Ti3Te [Pm-3m], (111) surface, 7.1 Å film by HSE06 hybrid DFT -> workfunction 3.7 eV
tetragonal ZrGaSe(100) [P4/nmm], 5.5 Å thick film by HSE06 hybrid DFT -> workfunction 3.9 eV
tetragonal MoPt₅Cu₄(110) [P4/mmm], 7.8 Å thick film by r²SCAN+D3(BJ)-ATM -> workfunction 5.1 eV
orthorhombic Mg₃PtPd(001) [Cmcm], 9.1 Å thick film by HSE06 hybrid DFT -> workfunction 4.1 eV
tetragonal WPtNi(100) [I4mm], 6.8 Å thick film by r2SCAN meta-GGA -> workfunction 4.7 eV
monoclinic Pd₂AuAg₂In₂(100) [C2/m], 9.1 Å thick film by r²SCAN+D3(BJ)-ATM (remark: doubtful: the cells may differ in a second way, such as a distortion that only some of them made, so their differences needn't come from the stated change) -> workfunction 4.2 eV
monoclinic Co₂Pd₃Ni₄(001) [C2/m], 11.0 Å thick film by HSE06 hybrid DFT -> workfunction 4.6 eV
hcp gold(112̄0) [P6₃/mmc], 5.7 Å thick film by HSE03 -> workfunction 5.0 eV [experiment: Au (phase not stated): work function = 5.1 eV (typical value, very clean surface)]
orthorhombic CaPtPdGa₅(100) [Imm2], 9.8 Å thick film by OFR2 -> workfunction 4.1 eV
tetragonal ordered Hf₀.₈Ti₀.₂Zn(101) [P4/mmm], 12.6 Å thick film by r²SCAN+SOC -> workfunction 4.0 eV
orthorhombic Sc₂Co₂Si(100) [Immm], 7.5 Å thick film by HSE06 hybrid DFT -> workfunction 3.6 eV
tetragonal FePt₂(001) [I4/mmm], 22.6 Å thick film by DFT (PBEsol) -> workfunction 5.3 eV
rhombohedral La₂GaTe(112̄0) [R3̄m], 10.8 Å thick film by r²SCAN+SOC -> workfunction 2.6 eV
tetragonal Ta₈Ir(110) [I4/mmm], 20.5 Å thick film by HSE12s -> workfunction 4.9 eV
tetragonal lanthanum platinum borocarbide (LaPt₂B₂C) [I4/mmm], (100) face, 5.8 Å thick film by MVS -> workfunction 3.9 eV
tetragonal TiAgZnIn(110) [P4mm], 6.3 Å thick film by HSEsol -> workfunction 4.2 eV
rhombohedral Ir₃Pt(112̄0) [R3̄m], 5.5 Å thick film by DFT-LDA -> workfunction 5.1 eV
vanadium diselenide (VSe₂), point defect As_Se in a sheet, 1-in-24 replacement by DFT (PBEsol) -> workfunction 5.5 eV
monoclinic RuAsTe(001) [P2₁/c], 5.9 Å thick film by HLE16 (remark: doubtful) -> workfunction 5.9 eV
Ca5Zn4Ge [P4/mmm], (110) surface, 10.1 Å film by r2SCAN meta-GGA -> workfunction 3.1 eV
tetragonal Ti₃Nb₂Ru₅(101) [P4/mmm], 9.0 Å thick film by DFT (PBEsol) -> workfunction 4.1 eV
orthorhombic Ag₃CuIn(100) [Pnma], 3.5 Å thick film by HSE06 hybrid DFT (remark: doubtful) -> workfunction 4.1 eV
tetragonal chromium monosilicide (CrSi) [P4/nmm], (101) face, 10.3 Å thick film by DFT (PBEsol) -> workfunction 4.8 eV [experiment: CrSi (P213): work function = 3.47 eV (298 K)]
rhombohedral RuCo₂Ni(112̄0) [R3m], 6.3 Å thick film by DFT (PBEsol) -> workfunction 4.6 eV